Simulation summary

Within DFT (r2SCAN), the (0001) face of Ir2B3 [P6_3/mmc] (outermost layer B, subsurface Ir) is found to have an E_vac − E_F of 4.78 eV. Within DFT (r2SCAN), the (0001) surface of YPt2Sn [P63/mmc] (ending in Y over Pt) is found to have an E_vac − E_F of 2.27 eV. The (102) face of Ba5Au2In [I4/mcm] (outermost layer Au, subsurface Ba) was studied in DFT (r2SCAN), where its E_vac − E_F equals 2.48 eV. Within DFT (r2SCAN), the (10-10) face of ψ-Au3In2 (outermost layer AuIn, subsurface AuIn) is found to have an E_vac − E_F of 4.24 eV. Within DFT (r2SCAN), the (001) face of ScNi2Si2 [I4/mmm] (outermost layer a half-occupied layer of Sc, subsurface Si) is found to have an E_vac − E_F of 3.36 eV. Within DFT (r2SCAN), the (100) face of LaMg4Pd [Pmma] (outermost layer Mg, subsurface Mg and LaMgPd) is found to have an E_vac − E_F of 3.31 eV. The (10-11) surface of ZnGeAs2 [R3m] (ending in half a plane of Zn over As) was studied in DFT (r2SCAN), where its E_vac − E_F equals 4.77 eV. Within DFT (r2SCAN), the (100) face of ScPtSi [Pnma] (outermost layer 2 Sc, subsurface PtSi) is found to have an E_vac − E_F of 3.17 eV. Within DFT (r2SCAN), the (001) surface of IrPt3Si4 [Pm] (ending in Si over Pt, Pt, Si, Si and Ir) is found to have an E_vac − E_F of 4.82 eV. The (110) surface of La4Ge3 [I-43d] (ending in Ge over LaGe) was studied in DFT (r2SCAN), where its E_vac − E_F equals 3.74 eV. The (111) face of Sc6Al2O [Fm-3m] (outermost layer Sc3Al, subsurface Sc3Al) was studied in DFT (r2SCAN), where its E_vac − E_F equals 3.68 eV. Within DFT (r2SCAN), the (001) surface of Ba2Ir2InSn3 [Cm] (ending in In over BaIr) is found to have an E_vac − E_F of 3.55 eV. The (001) surface of Mg5Rh [C2/m] (ending in Mg over Mg and Rh) was studied in DFT (r2SCAN), where its E_vac − E_F equals 3.42 eV. Within DFT (r2SCAN), the (011) surface of ScVPt2Sn2 [Pmn21] (ending in ScPt0.5 (out of ScPtSn) over Sn) is found to have an E_vac − E_F of 3.17 eV. Within DFT (r2SCAN), the (101) face of Ba2Si [Pnma] (outermost layer Ba, subsurface BaSi) is found to have an E_vac − E_F of 1.98 eV. The (10-10) surface of LiYGa4 [P-6m2] (ending in Y (out of LiY) over 2 Ga) was studied in DFT (r2SCAN), where its E_vac − E_F equals 3.10 eV. Within DFT (r2SCAN), the (10-10) face of YAuSi [P6_3/mmc] (outermost layer a half-occupied layer of Y, subsurface AuSi) is found to have an E_vac − E_F of 2.51 eV. Within DFT (r2SCAN), the (112) face of SrCu2Sb2 [P4/nmm] (outermost layer CuSb, subsurface Sr2Cu2Sb2) is found to have an E_vac − E_F of 4.05 eV. Within DFT (r2SCAN), the (100) face of Sc4Cu3Ag [P4/mmm] (outermost layer 4 Sc, subsurface Cu3Ag) is found to have an E_vac − E_F of 3.41 eV. The (10-10) face of GdPtP [P-6m2] (outermost layer Gd, subsurface Pt) was studied in DFT (r2SCAN), where its E_vac − E_F equals 2.93 eV. The (101) face of PrCo2B2C [I4/mmm] (outermost layer a half-occupied layer of Pr, subsurface Co) was studied in DFT (r2SCAN), where its E_vac − E_F equals 2.30 eV. Within DFT (r2SCAN), the (100) face of Sc2Ir5SiB2 [P4/mbm] (outermost layer B, subsurface Ir) is found to have an E_vac − E_F of 5.17 eV. The (101) face of NbNiB2 [Pnma] (outermost layer 2 Ni, subsurface 2 B) was studied in DFT (r2SCAN), where its E_vac − E_F equals 4.42 eV. The (100) face of Co2VAl [Fm-3m] (outermost layer VAl, subsurface 2 Co) was studied in DFT (r2SCAN), where its E_vac − E_F equals 4.13 eV.